[r²SCAN molecular dynamics] Si0.5Ge0.5(100)-(2×1), with one H on each dimer atom, then modified (added O: 3.3 per nm²), recoil ejection of SiHO from the surface, kick along the outward normal to the group SiHO as a whole with ligands that it shared with its neighbours, which has 1 Si-Ge, 1 Si-O and 1 O-Si bonds to the surface and whose Si lies 1.36 Å below the highest atom, 1.22 nm² cell at 0 K, one trajectory after a recoil of 11.79 eV: outward z-displacement of SiHO at time 7.86 fs = 0.530 Å, outward z-displacement of SiHO at time 16.75 fs = 1.02 Å, outward z-displacement of SiHO at time 28.75 fs = 1.53 Å, outward z-displacement of SiHO at time 43.75 fs = 2.02 Å, outward z-displacement of SiHO at time 63.25 fs = 2.51 Å, outward z-displacement of SiHO at time 88.75 fs = 3.01 Å
[binary-encounter-Bethe (BEB) theory on G0W0 levels//ωB97X-D3(BJ)] gaseous TaF4(NHMe), name: tetrafluoro(methylamido)tantalum (remark: not checked against measurements): electron-impact TICS at 100 eV = 13.6 Å², electron-impact TICS at 200 eV = 12.0 Å², electron-impact TICS at 500 eV = 7.69 Å², electron-impact TICS at 1000 eV = 4.83 Å²
[DFT (r2SCAN)] bixbyite diindium trioxide, C-F pair (C_O–F_O), charge -1, C1 symmetry, local vibrational mode: the 3rd highest of 3, in a phonon gap: angular deviation from ⟨110⟩ of the motion of the fluorine atom in the defect = 18 degrees
[HSE06 on r²SCAN+rVV10 geometries] rock-salt Al0.75Sc0.25N co-doped with 8.33 at.% Ca and 8.33 at.% Zr (cation basis), stress-free, one quasi-random Al28Sc12Zr4Ca4N48 cell (remark: the same calculation in r2SCAN+rVV10 missed its lab check): total energy difference with respect to the wurtzite phase = 119.7 meV per formula unit
[hybrid DFT (HSE06)] rutile tin(IV) oxide, Ag-on-Sn substitution, net spin 2 μB at charge -1 and 1 μB at charge -2 (remark: such values missed their lab check): photoluminescence linewidth at 0 K for recombination of a valence-band hole with the defect in charge state -2 = 0.50 eV
[HISS] near-interface N_Si in the SiO2/Si(001) system, 2.9 Å into the Si from interface 2, at a site bonded to 4 Si (remark: one site in one model; the same calculation in HSE06 missed its lab check): thermodynamic charge-state transition energy (+1/0) from the top of the silicon valence band = 0.23 eV, thermodynamic charge-state transition energy (0/-1) from the top of the silicon valence band = 1.19 eV
[PBE0-D3(BJ)/SMD//B3LYP-D4] the aqueous oxidation of the In-P bond of In(OH)2(H2O)-PH2 (a cluster model of InP) by H2O2, no further explicit waters, etchant at 1 mol/L, multistep oxidation (remark: this method missed its lab check; the change with temperature is unreliable; B3LYP-D4 and ωB97M-V disagree, so the saddle may be misplaced; the metal has fewer neighbors than in many solids, so may react far more easily than its film; the metal may hold too few waters; ωB97M-V's barriers on metals are below measured ones): common logarithm of the transition-state theory (TST) rate per bond per second in 1 molar etchant at 80 °C = -5.1
[r²SCAN ΔSCF on r²SCAN+rVV10 geometries] hydroxylated m-HfO2(-111) with terminal and bridging OH coverages of 2.3 and 2.3 nm⁻², C atom (in C6H18N3Sn; bonded to 3 H and N; one of 6 alike) of the adsorbed product of the step O-H* + Sn(NMe2)4 → O-Sn(NMe2)3* + HNMe2, coverage 0.76 per nm² (remark: not checked against measurements; the product may have lower forms): C 1s core-level shift relative to C bonded to 3 H and N in gas-phase Sn(NMe2)4 = -0.58 eV, C 1s core-level shift in the initial-state approximation, referenced to C bonded to 3 H and N in gaseous tetrakis(dimethylamino)tin = 0.62 eV, ΔE_FS(C 1s) relative to C bonded to 3 H and N in gaseous Sn(NMe2)4 = -1.20 eV
[hybrid DFT (HSE06)] w-aluminium nitride, Y-vacancy pair (Y_Al–V_Al), charge -1, spin 1, about Cs symmetry, nucleus: Al with 4 N at 1.87 to 1.89 Å, 1.88 Å from the atom with the most spin, mean of 2 alike: spin-up minus spin-down electron count in the atom's Voronoi cell = 0.005 electrons, s contribution to the site's PAW-sphere spin magnetisation = -0.003 electrons, l = 1 component of the spin population in the atom's PAW sphere = -0.003 electrons, d-projected spin magnetization within the atom's PAW sphere = 0.005 electrons
[DFT (PBEsol)] a 3-atom Pt cluster on bare C54-TiSi2(001), lowest form found, including any reaction with the surface (remark: the same calculation in r2SCAN+rVV10 missed its lab check; may include a change of the surface itself; it reacts with the surface, and a lower structure may well be missing; the thin slab distorts; the surface is metastable, as it has a lower form): island binding energy per atom with respect to well-separated adatoms (> 0 if bound) = 0.31 eV, E/atom above the bulk metal = -0.95 eV
[r²SCAN-D4//ωB97X-D3(BJ)] gas-phase dissociative ionization e⁻ + NbCl4(OSiMe3) → NbCl3(OSiMe3) + Cl⁺ + 2 e⁻ (remark: not checked against measurements): reaction threshold energy from thermochemistry at 0 K = 16.46 eV
[r²SCAN+rVV10] antipolar o-ZrO2 (Pbca) with 6.25% K cation substitution compensated by 4.69% vacancies on the O sublattice, stress-free, one quasi-random Zr30K2O61 cell: average effective coordination number of K = 6.2, d_mean(K), bond length = 2.597 Å, average effective coordination number of Zr = 6.5, d_mean(Zr), bond length = 2.137 Å, average effective coordination number of O = 3.3, d_mean(O), bond length = 2.137 Å
[RPBE//rev-vdW-DF2] the reaction Si3H8* → SiH3SiH2* + SiH3* on Co/Si-terminated CoSi(100) precovered with 0.6 iPr-dad per nm², 1.56 nm² cell, iPr-dad: 1,4-diisopropyl-1,4-diazabutadiene: E_TS − E(separately adsorbed products) = 0.99 eV, apparent activation barrier, referenced to the gas-phase reactant = -1.40 eV
[rev-vdW-DF2] two-layer WSSe stack with atomic planes S, W, Se, Se, W, S from bottom to top, under interlayer sliding from AbA BcB into AbA CaC stacking, at -4% biaxial strain, sites lettered from the bottom, anions in capitals (remark: the same calculation in r2SCAN+rVV10 missed its lab check; sensitive to the choice of valence shells): shear soliton width (Frenkel-Kontorova model) = 5.17 nm
[DFT (r2SCAN)] Ta2N [P-31m], Ca migration by the vacancy mechanism, on Ta's site, paired with a vacancy of Ta, rich limits set by the pure elements or spontaneous vacancies, ignoring other compounds (remark: this method missed its lab check; diffusion in real samples may be far faster): activation energy for diffusion including vacancy formation in the tantalum-rich limit = 6.21 eV, activation energy for diffusion including vacancy formation in the nitrogen-rich limit = 4.67 eV
[DFT (r2SCAN)] cubic boron monoarsenide [F-43m], under a constant hydrostatic pressure of 8 GPa, in shear on (111) along [11-2], other stresses relaxed, stress and strain counted from the hydrostatic state: lowest Christoffel eigenvalue ρv² over all propagation directions at 35% shear strain = 8.0 GPa
[r²SCAN+rVV10] free-standing θ-Al2O3(001) slab (C2/m) with 6 cation layers, indexed on a 11.8 × 2.9 × 5.6 Å cell, in-plane lattice relaxed, with areas as cut, bare (remark: not checked against measurements; the k-mesh can miss a band edge): ionisation energy (mean of both faces) = 8.62 eV, mean electron affinity of the two faces = 4.71 eV
[RPBE on rescaled r²SCAN geometries] orthorhombic palladium monosilicide [Pnma], unsupported (100) film with a thickness of 1.68 nm, made, 24 atomic layers, both faces Si-terminated and cut 0.97 Å above the next Pd layer, 300 K, current along [001] (remark: not checked against measurements): conductance per unit width in the ballistic limit (Fermi energy shifted by -0.2 eV) = 7.10 G₀/nm, conductance per unit width in the ballistic limit (Fermi energy shifted by -0.1 eV) = 7.68 G₀/nm, conductance per unit width in the ballistic limit (Fermi energy shifted by +0.1 eV) = 6.59 G₀/nm, conductance per unit width in the ballistic limit (Fermi energy shifted by +0.2 eV) = 6.27 G₀/nm
[r²SCAN+rVV10 with HSE06 band edges] zinc-blende cadmium(II) telluride, Mo at an interstitial site, in the growth that favours it most, with chemical potentials relative to the elements of 0 eV for Mo (remark: a lower state may be missing; not checked against measurements): E_form at the VBM (q = +2) = 1.91 eV, E_form at the VBM (q = +1) = 2.55 eV, defect formation energy E^f for a mid-gap Fermi level = 3.33 eV
[ωB97M-V//ωB97X-D3(BJ)] gaseous Zr(iPr)3, name: triisopropylzirconium (remark: not checked against measurements): adiabatic ionization potential with rearrangement of the cation = 4.77 eV
[DFT (r2SCAN)] interstitial Be atom in organosilicate glass (SiCOH) with 25% CH2 bridges, charge 0, mean over cells' lowest sites (remark: this method missed its lab check; the glass is a bond-switching model): shortest Be–X distance (X = any atom) = 1.37 Å
[DD-r²SCAN] zinc-blende gallium monophosphide [F-43m], Re-on-Ga substitution, net spin 0 μB at charge 0 and 1 μB at charge -1: (0/-1) defect level above the top of the valence band = 1.82 eV, (0/-1) defect level below the bottom of the conduction band = 0.53 eV
[r²SCAN ΔSCF] amorphous In-Ga-O with In:Ga = 3:1, O atom (neighbours Ga at 1.87 Å (which has 5 O), In at 2.17 Å (5 O), In at 2.21 Å (6 O), In at 2.30 Å (5 O); 2.55 Å from the defect) at an O vacancy holding two H (charge 0; as two H on metals; the missing O was bonded to 3 In and 1 Ga; nearest metals In at 2.1 Å, Ga at 2.2 Å, In at 2.3 Å, In at 2.4 Å and In at 3.3 Å) (remark: not checked against measurements; a learned potential made the glass): core-electron binding energy shift ΔCEBE of O 1s from the O mean in the defect-free film = -0.13 eV
[DFT (r2SCAN)] fcc metallic silver, Nb-vacancy complex (Nb_Ag–V_Ag), in the lowest form on its migration path: solute local moment = 1.8 μB, defect-induced magnetic moment change ΔM = 2.8 μB
[LAK on r²SCAN geometries] amorphous Ga-Zn oxide (Ga:Zn = 5:1), Zn atom (neighbours O at 1.97, 1.98, 1.99, 2.20 and 2.33 Å; nearest metal Ga at 2.90 Å; 4.15 Å from the defect) at an O vacancy with one H 2.5 Å away (charge 0; as H on metal; the missing O was bonded to 2 Ga and 1 Zn; the metals nearest to the vacant site are Ga at 1.7 Å, Ga at 1.8 Å, Zn at 2.4 Å, Ga at 2.9 Å and Ga at 3.1 Å) (remark: a learned potential made the glass; this form is never the stable one in HSE06): atomic s spin population ρ_s in the PAW sphere = 0.002 electrons, p contribution to the atom's net spin in its projector augmented-wave (PAW) sphere = 0.002 electrons, d spin density integrated over the atom's PAW sphere = 0.002 electrons
[r²SCAN+rVV10] a free-standing (101) film of 6 cation layers cut from anatase (I41/amd) TiO2, 2×1 cell, bare, doped with 1 Ca for Ti and 1 O vacancy per 39 Å² cell, dopants in the outermost cation layer (remark: not checked against measurements; the k-mesh can miss a band edge): ionization energy of the surface near the dopants = 6.14 eV, IE (face away from the dopants) = 7.64 eV, depth of the conduction band minimum below the vacuum level of the face near the dopants = 3.55 eV, electron affinity of the far surface = 5.05 eV, calculated band gap E_g (counting any surface states) = 2.59 eV
[PBEsol on HSE06 geometries] anatase TiO2 [I41/amd], Ni on Ti's site, charge +1, spin 1/2, about Cs symmetry, nucleus: Ni with 6 O at 1.84 to 1.88 Å, part of the defect, 1.84 Å from the atom with the most spin (remark: a lower, rearranged state exists): spin-up minus spin-down electron count in the atom's Voronoi cell = 0.080 electrons
[r²SCAN+rVV10//rev-vdW-DF2] BH2OC(CF3)(CHC(CF3)(O)) on Rh(100) (remark: the same calculation in rev-vdW-DF2 missed its lab check; a lower, chelated state may have been missed; some starts fell apart, so it may be short-lived): energy of adsorption (negative = exothermic) = -3.31 eV, E_form relative to BH3, H2O, CH4, HF and H2 gases = 5.68 eV
[r²SCAN+rVV10//rev-vdW-DF2] SiH2I2 on Si-terminated tetragonal WSi2(112) with 12.9 preadsorbed O atoms per nm², 1.24 nm² cell (remark: the same calculation in rev-vdW-DF2 missed its lab check on clean surfaces; the surface itself rearranges; it may split as it lands; may include a further rebuilding of the surface): energy of adsorption (negative = exothermic) = -0.86 eV
[binary-encounter-Bethe (BEB) theory on Hartree-Fock orbitals with an ωB97M-V threshold] gaseous CoH(CO)2, name: dicarbonylhydridocobalt (remark: not checked against measurements; its ionization threshold is unsure): electron-impact TICS at 10 eV = 0.278 Å², electron-impact TICS at 12 eV = 0.679 Å², electron-impact TICS at 15 eV = 1.31 Å², electron-impact TICS at 20 eV = 2.49 Å²
[HSE06//r²SCAN+rVV10] H-terminated Ge(100)-(2×1) (one H on each dimer atom) after adsorption of 18.8 O per nm², removal of one surface atom as GeO(g), 1.28 nm² cell (remark: not checked against measurements; a rebuilt layer, which a real surface needn't reach; an upper bound): E_removal (easiest site found, any ligands from the surface) = 4.04 eV
[ωB97M-V/SMD//B3LYP-D4] second transition state in the aqueous cleavage of the Si-C bond of Si(OH)3-CH2Si(OH)3 (a cluster model of SiC or SiCO) by HF2⁻, 3 further explicit waters, etchant at 1 mol/L, associative path; at this point: Si-C breaks and H transfer: Si–C(leaving group) Wiberg bond index = 0.15, intrinsic atomic orbital (IAO) charge on the Si center = 1.94 e, IAO atomic charge on the departing C atom = -1.29 e